Simulation summary

At the r2SCAN level, La2Mg17Ru4 [I-42m, #121] shows a computed band gap Eg of 0.00 eV. At the r2SCAN level, VRhP [P-62m, #189] shows a computed band gap Eg of 0.00 eV.